Simulation summary

According to DFT-PBEsol, CuNiO$_2$ (space group #12) has a mean distance from the Ni site to its 4 nearest neighbours of 1.933 Å. At the r²SCAN+rVV10 level, NiSeBr (space group #12) shows a mean distance from the Ni site to its 4 nearest neighbours of 2.325 Å. According to rVV10, NiNb2Se6 (space group C2/m) has a mean distance from the Ni site to its 4 nearest neighbours of 2.360 Å. At the DFT-r2SCAN level, NiCu$_4$S$_5$ (space group #82) (remark: doubtful) shows a mean distance from the Ni site to its 4 nearest neighbours of 2.152 Å.